At the DD-RSH-CAM level, a S substitutional on F in rhombohedral YOF (remark: an unsure finite-size correction; the host's gap may be too wide; this method missed its lab check) shows a transition level above valence band (+5/+1) of 3.35 eV and a transition level below conduction band (+5/+1) of 5.17 eV. According to r2SCAN+rVV10, the etch step (*O)3Si(OH) + HCOOH(g) → (*O)2Si(OCHO)(OH) + *OH (HCOOH breaking the Si-O back bond) on amorphous SiO2 slab terminated with OH at an areal density of 4.1 nm⁻² (initial d(Si-O) = 1.59, 1.62, 1.64, 1.65 Å at the reacting Si, 1.62 Å bond broken, cell area 1.45 nm²) (remark: one patch of a glass that a learned potential made; one site of one small amorphous model; the saddle may be that of another motion; the surface is metastable, as it has a lower form) has a change in the cell's outward dipole (at the transition state, from the surface before the step) of 0.20 e Å. According to collision theory for hard spheres 5 Å across, the oxidative addition Ru(C6H6)(g) + Si2H6(g) → Ru(C6H6)(SiH3)2(g) (remark: not checked against measurements; no saddle was found, and the real rate may be far lower; may be far slower at low pressure) has a log10 of an upper bound on the rate constant in cm³ molecule⁻¹ s⁻¹ (100 °C, high-pressure limit) of -9.5, a log10 of an upper bound on the rate constant in cm³ molecule⁻¹ s⁻¹ (200 °C, high-pressure limit) of -9.4, a log10 of an upper bound on the rate constant in cm³ molecule⁻¹ s⁻¹ (300 °C, high-pressure limit) of -9.4 and a log10 of an upper bound on the rate constant in cm³ molecule⁻¹ s⁻¹ (400 °C, high-pressure limit) of -9.4. According to r2SCAN+rVV10, the (110) surface of non-polar orthorhombic (Pbcn) ZrO2 (with water at a chemical potential of -1.5 eV from a free molecule's energy at 0 K, lowest termination found) (remark: not checked against measurements; the Pbcn crystal isn't quite a minimum) has a water coverage of 5.1 H2O per nm². According to ωB97M-V/SMD//B3LYP-D4, the third transition state in the aqueous cleavage of the Si-N bond of Si(NH2)3-NHSi(CH3)3 (a cluster model of SiCN) by water (3 further explicit waters, in pure water, associative path; at this point: H transfer) has a Si-N Wiberg bond order (bond to the leaving group) of 0.43, an intrinsic atomic orbital charge on the central Si of 1.71 e and an intrinsic atomic orbital charge on the leaving N of -0.93 e. According to HSE06 on r2SCAN geometries, an O atom (bonded to 2 In and 1 Ga; 2.67 Å from the defect) at interstitial H (charge +1; as a hydroxyl; nearest metals In at 2.5 Å, Ga at 2.7 Å, In at 2.7 Å, In at 2.8 Å and In at 3.1 Å) in amorphous In-Ga-Zn oxide (In:Ga:Zn = 2:1:1) (remark: such values missed their lab check; a learned potential made the glass) has a quadrupole coupling C_Q of ¹⁷O of 5.30 MHz. At the HSE06 (partly with r2SCAN force constants) + T-matrix and Boltzmann transport level, N on Sb's site in AlSb in F-43m (neutral, 1e20 defects/cm³) (remark: the same calculation in r2SCAN missed its lab check) shows a lattice thermal conductivity at 200 K of 37.5 W/(m K), a lattice thermal conductivity at 400 K of 21.7 W/(m K) and a lattice thermal conductivity at 600 K of 15.6 W/(m K). At the r²SCAN level, Si3Ge:Al (P-4m2, 12.5% of Ge sites, [Al] = 1.5×10²¹ cm⁻³) (ordered alloy, periodic dopants in charge state q = 0, undoped lattice parameters from r2SCAN, w/o SOC) (remark: not checked against measurements) shows a dopant scattering potential for holes (rms matrix element times cell volume, between states 0.81 Å⁻¹ apart and 0.34 eV from the band edge) of 90 eV Å³.